Calculated properties

| formula | symmetry | method | remark | ΔH_mix relative to AlBN2 (P3m1) and GaBN2 (P3m1) [meV/atom] |
|---|---|---|---|---|
| Al2GaB3N6 | P31m | SCAN | doubtful: it includes the strain energy of another functional's geometry | -1.060 |